Calculated properties

Q: What does PBE give for RuNiCoAl2 (space group I4mm)?
A: The ρ is 6.998 g/cm^3, the mean nearest-neighbour (NN) spacing is 2.483 angstrom, the a-axis lattice constant is 3.092 angstrom, the cell parameter along the c axis is 13.54 angstrom and the average distance from the Co site to its 14 nearest neighbors is 2.727 angstrom.

Q: What does SevenNet-0 (machine-learned potential) give for a nanosheet of Hf1 S1 Se1 (+1.6% uniaxial strain along a shortest lattice vector)?
A: The softest optical mode frequency at q = 0 (negative if unstable) is 51.25 cm⁻¹.